Simulation summary

CH3N(CH)CH3(a) → CH3N(C)CH3(a) + H(a) on the Rh(111) facet by RPBE//rev-vdW-DF2 (remark: not checked against measurements) => reaction energy relative to isolated adsorbed species, without coadsorbate interactions -0.80 eV
isolated neutral B–Ba atom pair, zero of energy at infinitely separated atoms, lowest electronic state obtained by scalar-relativistic PBE0 (remark: not checked against measurements) => V(r = 1.6 Å) 4.364 eV, V(r = 1.8 Å) 1.127 eV, V(r = 2 Å) -0.450 eV, V(r = 2.2 Å) -1.362 eV
the aqueous equilibrium C4H5O6⁻ ⇌ C4H4O6²⁻ + H⁺, ligand, in any protonation state: L-tartrate by LC-ωPBE-D3(BJ)/SMD//B3LYP-D4 with no outer waters and a literature proton hydration energy (remark: the same calculation in ωB97M-V/SMD missed its lab check; the method's mean absolute error on like measurements is 3.8 log units) => pKa value at 25 °C 6.4
fcc Rh(111) leads across roughly 10 Å of liquid-quenched TiN, mean of 3 small samples, listed from the bottom up, close-packed rows parallel, the two leads twinned by r2SCAN meta-GGA (remark: this method missed its lab check; a learned potential made the glass; the film is partly ordered; it has moments that may be an artifact) => unrelaxed work of separation at the weakest rigid cut 3.43 J m⁻², relaxed work of separation at the weakest unrelaxed cut 2.55 J m⁻²
amorphous In-Ga-Zn-O (In:Ga:Zn = 2:1:1), O atom (bonded to 1 In and 2 Ga; 3.76 Å from the defect) at an O vacancy holding two H (charge +2; as one H on metal and a hydroxyl; the missing O was bonded to 4 In; nearest metals In at 2.0 Å, In at 2.3 Å, In at 2.4 Å, In at 2.7 Å and In at 3.6 Å) by HSE06 on r²SCAN geometries (remark: such values missed their lab check; a learned potential made the glass) => electric quadrupole coupling constant C_Q of the O-17 nucleus 4.10 MHz
HfO2 (polar orthorhombic, Pca2_1) with Al on 6.25% of cation sites and O-site vacancies of which 1.56% of O sites are compensating and 3.12% uncompensated, no applied stress, one SQS realization with cell contents Hf30Al2O61 by r²SCAN+rVV10 (remark: not checked against measurements) => average clamped static dielectric constant 21.3, one third of the trace of the optical dielectric tensor 5.00, εa at fixed strain (static, long axis) 18.8, static dielectric constant along b at fixed strain 22.7, static dielectric constant along the polar c axis at fixed strain 22.3
LaF3(0001), ligand transfer F* + Sn(acac)2 → acac* + SnF(acac), which hands acac to a top La atom (originally bonded to 9 F), 1.33 nm² cell by r²SCAN+rVV10 (remark: the ligand ends on another atom) => difference in zero-point vibrational energy between the separated products and the separated reactants 0.00 eV
the gas-phase ion-pair formation e⁻ + GeO(OH) → Ge(OH)⁺ + O⁻ + e⁻ by ωB97M-V//ωB97X-D3(BJ) (remark: not checked against measurements) => reaction threshold energy from thermochemistry at 0 K 9.34 eV
amorphous InGaZnO4 (cooled at 3 K/ps), Zn atom (bonded to 3 O; to 4 O without the defect; 2.54 Å from the defect) at interstitial H (charge -1; as a hydroxyl; nearest metals Zn at 2.5 Å, Zn at 2.6 Å, Ga at 2.7 Å, Zn at 2.8 Å and Ga at 3.2 Å) by r2SCAN meta-GGA (remark: such values missed their lab check; a learned potential made the glass; metals trap two of the electrons, and in HSE06 such forms are almost never as stable as charge +1; includes a lasting rearrangement of the glass) => nuclear quadrupole coupling constant C_Q of ⁶⁷Zn 15.0 MHz, η (EFG) 0.87
amorphous In-Ga-Zn oxide (In:Ga:Zn = 1:1:4), O atom (neighbours Ga at 1.86 Å (which has 4 O), Ga at 1.91 Å (4 O), Zn at 2.06 Å (4 O)), defect-free, quenched sample 3, 1 eV broadening, energy scale calibrated to ZnO's measured peak by LAK with a full core hole on r²SCAN geometries (remark: not checked against measurements; a learned potential made the glass) => O K-edge XANES peak height (absolute cross section, peak 1 of 2) 1.05 Mb, σ_abs at O K-edge peak 2 of 2 1.22 Mb
reaction CH2CCHC* → CH2C* + CHC* on Si-terminated PtSi(011) (axes b < a < c) by harmonic transition-state theory on optB88-vdW//rev-vdW-DF2 (remark: the same calculation in rev-vdW-DF2 missed its lab check on barriers; the surface itself rearranges) => lg(k_rev/s⁻¹) at 300 °C, site-normalised, unit coverages 5.4
octafluorocyclobutane adsorbed on Si0.5Ge0.5(100)-(2×1), with one Cl on each dimer atom, coverage 0.82 × 10¹⁴ cm⁻², molecular state by r²SCAN+rVV10 (remark: one random arrangement of the alloy) => adsorption-induced deformation energy of the surface 0.00 eV, adsorbate preparation energy 0.00 eV, interaction term of the adsorption energy, with adsorbate and surface in their deformed geometries -0.26 eV, Ec^nl contribution to E_ads -0.20 eV